DFT results

Formula  Functional  Segregation energy ΔE_seg vs. bulk [eV]
P-doped a-Ti₀.₆₂(Si,Ge)0.38/Si₀.₅Ge₀.₅ interface (sample 3, dopant on Si site 1 in layer 1, coordination 3 Ti + 2 Ge + 1 Si)  PET-MAD (a learned potential, unrelaxed)  -0.838